Calculated properties

Within r2SCAN on HSE06 geometries, C on O's site next to Cl on O's site in monoclinic ZrO2 (space group P21/c) (charge -2, spin 1/2, on the O site with 4 Zr at a mean 2.21 Å and the O site with 3 Zr at a mean 2.09 Å, about C1 symmetry, nucleus: C with 4 Zr at 2.13 to 2.21 Å, part of the defect, 4.83 Å from the atom with the most spin) is found to have a site spin magnetisation (Voronoi-cell integration) of 0.000 electrons.
Within HSE, the (F_O–F_O) defect complex in corundum (Al₂O₃) (charge +1, spin 1/2, about C2 symmetry, nucleus: F with 2 Al at 1.80 to 1.86 Å, part of the defect, 2.38 Å from the atom with the most spin, mean of 2 alike) (remark: this charge is never the stable one) is found to have a site spin magnetisation (Voronoi-cell integration) of 0.125 electrons, a s-orbital spin population in the atom's PAW sphere of 0.014 electrons and a Np↑ − Np↓ in the atom's PAW sphere of 0.038 electrons.
Within HSE, La on Hf's site next to interstitial H in HfSiO4 (space group I41/amd) (charge +2, spin 1, about C1 symmetry, nucleus: Hf with 8 O at 2.03 to 2.30 Å, 2.09 Å from the atom with the most spin) (remark: the defect's images may have set the spin's place) is found to have a site spin magnetisation (Voronoi-cell integration) of -0.013 electrons, a s-orbital spin population in the atom's PAW sphere of -0.001 electrons, a Np↑ − Np↓ in the atom's PAW sphere of -0.001 electrons and a d contribution to the site's PAW-sphere spin magnetisation of -0.012 electrons.
Au on Si's site next to interstitial Fe in diamond cubic Si (space group Fd-3m) (charge 0, spin 3/2, about Cs symmetry, nucleus: Au with 4 Si at 2.33 to 2.47 Å and 1 Fe at 2.56 Å, part of the defect, 2.56 Å from the atom with the most spin) was studied in DD-PBE0 on HSE06 geometries, where its site spin magnetisation (Voronoi-cell integration) equals 0.009 electrons.
The (Ti_Si–As_Si) defect complex in 4H-SiC (space group No. 186) (4H polytype, charge 0, spin 1/2, on the hexagonal site of Si and the quasi-cubic site of Si, about Cs symmetry, nucleus: Ti with 4 C at 2.01 to 2.13 Å, part of the defect and with the most spin) was studied in DD-PBE0 on HSE06 geometries, where its site spin magnetisation (Voronoi-cell integration) equals 0.752 electrons.
The (V_O–Sr_Hf) defect complex in HfZrO₄ (space group No. 7) (polar orthorhombic phase, Hf and Zr in alternate (001) planes, charge -1, spin 1/2, on the O site with 2 Hf and 1 Zr at a mean 2.11 Å, about C1 symmetry, nucleus: Sr with 7 O at 2.33 to 2.89 Å, part of the defect, 3.67 Å from the atom with the most spin) was studied in HSE, where its site spin magnetisation (Voronoi-cell integration) equals 0.157 electrons, its s-orbital spin population in the atom's PAW sphere equals 0.031 electrons, its Np↑ − Np↓ in the atom's PAW sphere equals 0.011 electrons, its d contribution to the site's PAW-sphere spin magnetisation equals 0.032 electrons and its f-projected spin magnetization within the atom's PAW sphere equals 0.002 electrons.
The point defect C_O in rutile SnO₂ (space group No. 136) (charge +3, spin 1/2, about C1 symmetry, nucleus: Sn with 4 O at 1.96 to 2.12 Å and 1 C at 2.18 Å, 2.18 Å from the atom with the most spin) was studied in HSE (remark: this charge is never the stable one; a lower, rearranged state exists), where its site spin magnetisation (Voronoi-cell integration) equals 0.068 electrons, its s-orbital spin population in the atom's PAW sphere equals 0.055 electrons, its Np↑ − Np↓ in the atom's PAW sphere equals 0.037 electrons, its d contribution to the site's PAW-sphere spin magnetisation equals 0.012 electrons and its f-projected spin magnetization within the atom's PAW sphere equals 0.003 electrons.
The (V_O–Hf_Y) defect complex in bixbyite Y₂O₃ (charge 0, spin 1/2, on the Y site with 6 O at a mean 2.28 Å, about C1 symmetry, nucleus: Hf with 5 O at 2.06 to 2.23 Å, part of the defect, 4.1 Å from the atom with the most spin) was studied in HSE, where its site spin magnetisation (Voronoi-cell integration) equals 0.060 electrons, its s-orbital spin population in the atom's PAW sphere equals 0.002 electrons, its Np↑ − Np↓ in the atom's PAW sphere equals 0.001 electrons and its d contribution to the site's PAW-sphere spin magnetisation equals 0.030 electrons.
Hf on Si's site next to S on O's site in α-quartz SiO2 (space group P3221) (charge +3, spin 1/2, about C1 symmetry, nucleus: Hf with 6 O at 1.89 to 2.56 Å, part of the defect, 3.84 Å from the atom with the most spin) was studied in r2SCAN on HSE06 geometries, where its site spin magnetisation (Voronoi-cell integration) equals 0.002 electrons.
Within PBEsol on HSE06 geometries, the point defect Ag_Si in zinc-blende SiGe (an ordered alloy, charge +1, spin 1, about Cs symmetry, nucleus: Si with 4 Ge at 2.40 Å, 10.05 Å from the atom with the most spin, mean of 2 alike) is found to have a site spin magnetisation (Voronoi-cell integration) of 0.017 electrons.
Within r2SCAN on HSE06 geometries, Hg on Hf's site in monoclinic HfO2 (space group P21/c) (charge -3, spin 1/2, about C1 symmetry, nucleus: Hf with 7 O at 2.06 to 2.21 Å, 3.89 Å from the atom with the most spin) (remark: this charge is never the stable one) is found to have a site spin magnetisation (Voronoi-cell integration) of 0.012 electrons.
The point defect Hᵢ in alpha-Ge (at the measured lattice, charge 0, spin 1/2, about D3d symmetry, nucleus: Ge with 4 Ge at 2.43 to 2.45 Å, 3.71 Å from the atom with the most spin, mean of 6 alike) was studied in DD-PBE0 on HSE06 geometries (remark: this charge is never the stable one; probably depends on the cell's size), where its site spin magnetisation (Voronoi-cell integration) equals 0.009 electrons.
Within r2SCAN on HSE06 geometries, the (V_C–Mg_C) defect complex in cubic C (space group No. 227) (charge -3, spin 1/2, about Ci symmetry, nucleus: C with 4 C at 1.53 to 1.55 Å, 2.42 Å from the atom with the most spin, mean of 4 alike) is found to have a site spin magnetisation (Voronoi-cell integration) of 0.013 electrons.
Within HSE, the (Zr_La–F_O) defect complex in hexagonal La₂O₃ (charge +1, spin 1/2, on the O site with 6 La at a mean 2.73 Å, about C1 symmetry, nucleus: Zr with 5 O at 2.06 to 2.16 Å, part of the defect and with the most spin) is found to have a site spin magnetisation (Voronoi-cell integration) of 0.317 electrons, a s-orbital spin population in the atom's PAW sphere of 0.031 electrons, a Np↑ − Np↓ in the atom's PAW sphere of 0.002 electrons, a d contribution to the site's PAW-sphere spin magnetisation of 0.170 electrons and a f-projected spin magnetization within the atom's PAW sphere of 0.001 electrons.
The (Be_Ga–As_Ga) defect complex in cubic GaAs (charge 0, spin 1/2, about Cs symmetry, nucleus: Ga with 4 As at 2.45 to 2.46 Å, 14.16 Å from the atom with the most spin) was studied in PBEsol on HSE06 geometries, where its site spin magnetisation (Voronoi-cell integration) equals 0.006 electrons.
Within DD-PBE0 on HSE06 geometries, the (P_N–As_N) defect complex in wurtzite GaN (charge +1, spin 1/2, about C1 symmetry, nucleus: Ga with 2 N at 1.87 Å, 1 P at 2.23 Å and 1 As at 2.30 Å, 2.3 Å from the atom with the most spin) is found to have a site spin magnetisation (Voronoi-cell integration) of 0.056 electrons.
The (V_O–N_O) defect complex in zircon-type ZrSiO₄ (charge +2, spin 1/2, about Cs symmetry, nucleus: O with 1 Si at 1.63 Å and 2 Zr at 2.15 to 2.21 Å, 2.97 Å from the atom with the most spin, mean of 2 alike) was studied in r2SCAN on HSE06 geometries, where its site spin magnetisation (Voronoi-cell integration) equals 0.006 electrons.
Within r2SCAN on HSE06 geometries, the (Sn_Ga–C_O) defect complex in β-Ga₂O₃ (space group No. 12) (charge 0, spin 1/2, on the Ga site with 6 O at a mean 2.00 Å and the O site with 3 Ga at a mean 1.87 Å, about Cs symmetry, nucleus: Sn with 1 C at 2.01 Å and 5 O at 2.05 to 2.18 Å, part of the defect, 2.01 Å from the atom with the most spin) (remark: this charge is never the stable one) is found to have a site spin magnetisation (Voronoi-cell integration) of 0.006 electrons.
Within PBEsol on HSE06 geometries, the (Ge_Al–C_N) defect complex in wurtzite AlN (charge -1, spin 1/2, about Cs symmetry, nucleus: C with 1 Ge at 1.91 Å and 3 Al at 1.93 to 1.95 Å, part of the defect, 1.91 Å from the atom with the most spin) (remark: this charge is never the stable one) is found to have a site spin magnetisation (Voronoi-cell integration) of 0.007 electrons.